Calculated properties

r²SCAN+rVV10 gives the band of the Al-C stretch of CH3 bonded to Al (one mode per cell) at the reacting site before the step AlMe2* → AlMe* + Me* (earlier: AlMe3 monomer dissociates at its bond to Me) on bare a-InGaZnO4 (1.2 nm² surface cell) (remark: one small patch, and a learned potential made the glass) a d_avg of the bonds involved in the stretching mode of 1.998 angstrom, a Cartesian harmonic force constant k coupling the two atoms along their bond of 9.4 eV/Å² and a fraction of the band's vibrational character from the assigned motion of 77 %.

RPBE//rev-vdW-DF2 gives the reaction Rh(acac)(cod)* → Rh(cyclo[CCH2CH2CHCHCH2CH2CH])(acac)* + H* on Rh(211) precovered with 1.1 acac per nm² (1.78 nm² cell, acac: acetylacetonate, cod: 1,5-cyclooctadiene) (remark: the clean surface was searched harder than the layer) a difference in gas-referenced transition-state energy between the covered and clean surfaces (covered − clean) of 0.53 eV.

r²SCAN+rVV10 predicts that BCl3 on the fluorinated (111) surface of bixbyite In2O3 carrying 10.1 F atoms per nm² (non-dissociative adsorption, θ = 0.56 nm⁻²) (remark: one of several forms of this termination; a bond of the surface opens) has an E_def,surf of 1.25 eV, an adsorbate deformation energy of 1.73 eV, an interaction energy between the deformed adsorbate and the deformed surface of -4.67 eV, an adsorption energy contribution from nonlocal vdW correlation of -0.35 eV, a change in zero-point energy upon adsorption of 0.04 eV and a highest-frequency harmonic mode of the adsorbate of 939 cm^-1.

r²SCAN+rVV10 gives the band of the rock of CH3 bonded to Si (mixed with the Si-N stretch of NH2 bonded to Si; the highest in wavenumber of 3 such; 3 modes per cell) at the reacting site after the step N-H* + SiMe3Cl → N-SiMe3* + HCl on (0001) face of beta-Si3N4 carrying 6.0 NH2 sites and 6.0 NH sites per nm² (1.5 nm² surface cell) (remark: the product may have lower forms) a fraction of the band's vibrational character from the assigned motion of 59 %.

HSE predicts that interstitial H near the interfaces of Hf0.5Zr0.5O2 on an interfacial SiO2 layer on Si(001) (2.3 Angstrom into the amorphous Hf0.5Zr0.5O2 layer from interface 2, the first SiO2–Hf0.5Zr0.5O2 interface, bonded to 1 O at charge +1, to 2 Hf at charge -1) (remark: one site in one model; shallow levels aren't counted; includes a wider rearrangement of the stack) has an energetically favored charge state with EF at the VBM of silicon of 1 e and a defect charge state with the Fermi level at the Si conduction band edge of -1 e.

PBEsol on HSE06 geometries predicts that a B dopant on a Si site adjacent to interstitial Li (B_Si–Li_i) in alpha-quartz silicon dioxide (charge -1, spin 1/2, about C1 symmetry, nucleus: Si with 4 O at 1.60 to 1.63 Å, 3.17 Å from the atom with the most spin) (remark: this charge is never the stable one) has a Voronoi spin population of the atom of 0.015 electrons.

r²SCAN on r²SCAN+rVV10 geometries predicts that a Si atom (in C6H18N3Si; bonded to 3 N, and to Pt of the surface) of reacted SiH(NMe2)3 (split into C6H18N3Si (on Pt) and H (on Pt)) on Pt(111) (clean surface) (coverage = 0.94/nm2) (remark: other products may be lower) has a ground-state partial charge on Si from Bader analysis of 2.76 e, a final-state Bader charge of Si, including the core-hole charge of 2.10 e and a ΔN_Bader of the adsorbate (core-hole state minus ground state, overestimates charge transfer) of 1.29.

HSE06 on r²SCAN+rVV10 geometries gives calcium- and silicon-codoped wurtzite Al0.75Sc0.25N, with 4.17% and 4.17% of cation sites occupied, respectively (stress-free, single Al32Sc12Si2Ca2N48 special quasirandom structure, collective polarization reversal through the hexagonal-BN-like intermediate) a computed bandgap energy (at the transition state) of 3.14 eV.

HISS + one-dimensional multiphonon theory with HSE06 coupling gives a C dopant on an O site (CO) in HZO in Pc, No. 7 (O site, CN = 2 Hf + 2 Zr, ⟨d⟩ = 2.19 Å, M = 0 μB (q = +4) and 1 μB (q = +3), metastable geometry for q = +4) (remark: it has rearranged away from the named sites; the host also self-traps holes; the repulsion is overstated; depends on where the coupling is taken; such values missed their lab check badly, and real capture can be far faster) a σp(T = 300 K) for direct multiphonon capture of a hole at a defect of charge +3 of 4.1e-22 cm².

r²SCAN+rVV10 predicts that a single chlorine atom on a pristine suspended graphene membrane (atom at the site where it lands) (remark: the spin state depends on the k-mesh) has a total spin moment Ms of 0.75 μ_B.

G₀W₀@r²SCAN + r²SCAN relaxation energies gives interstitial Mn (Mn_i) in Al7N8Sc in Cm, No. 8 (chemically ordered alloy) (remark: a lower state may be missing; less sure for a partly filled d or f shell; the host's gap may be too narrow; not converged with the cell's size; not checked against measurements) a (+2/+1) thermodynamic transition level above the valence band edge of 3.30 eV.

HSE06-D3(BJ)//r²SCAN+rVV10 predicts that the reaction Ga* + F* + CH3OH(g) → Ga(OCH3)* + HF(g) at a top Ga atom (originally bonded to 3 N and 3 F) on GaN(0001) with three F for every four top Ga atoms (1.40 nm² supercell) (remark: not checked against measurements; the polar slab has an unscreened field) has a reaction energy of ligand uptake of -0.39 eV.

GGA-PBEsol predicts that interfacial Hf in the Cu(111)/Ta-TaN(0001) coincidence interface (Ta-terminated TaN, WC structure type) (area per solute 0.66 nm², supercell with 4:3 surface cells, rotation angle 30°, in-plane strains in TaN of -0.6% and -0.6%) (remark: the same calculation in r2SCAN missed its lab check; an idealized interface, with no sites tried inside the TaN; the conductor would break within itself first) has a change in Griffith work of interfacial separation per solute atom (Rice-Wang, negative if embrittling), solute on the TaN fracture surface of 0.67 eV.

HSE06-D3(BJ) on r²SCAN+rVV10 geometries predicts that one H atom on free-standing graphene with a trivacancy (remark: barely checked against measurements) has an energy required to remove the atom from its most stable site to the free-atom state of 4.99 eV, a relative energy at the most stable site, ½ H2 reference of -2.73 eV and an energy of the most stable site referenced to the pristine-sheet adatom of -4.22 eV.

r²SCAN predicts that an O atom (bonded to 2 In and 2 Zn; 2.58 Å from the defect) at an O vacancy with one H 2.1 Å away (charge -1; as H on metal; the missing O was bonded to 2 Ga and 1 Zn; the metals nearest to the vacant site are Ga at 1.4 Å, Ga at 1.4 Å, Zn at 2.1 Å, In at 3.1 Å and Zn at 3.1 Å) in amorphous In-Ga-Zn oxide (In:Ga:Zn = 1:1:2) (remark: not checked against measurements; a learned potential made the glass; metals trap two of the electrons, and in HSE06 such forms are almost never as stable as charge +1; without the cell's charged background, about 0.2 eV higher per unit of positive charge; with the core hole its sign may differ) has an initial-state contribution to the O 1s binding energy shift from the average over O atoms in the defect-free film of 0.11 eV and a defect-induced initial-state shift in the O 1s binding energy of the same atom of 0.29 eV.

PBEsol on r²SCAN geometries predicts that an Au dopant on a Pd site (AuPd) in palladium silicide in P-62m, No. 189 (energetically preferred site among the inequivalent ones) (remark: not checked against measurements) has an Au impurity formation energy, referenced to bulk Au and bulk Pd of 0.88 eV.